{"formula": "Fe₆H", "sg": "C2/m, monoclinic", "xc": "DFT (r2SCAN)", "shear modulus [GPa]": 66, "Young's modulus [GPa]": 175}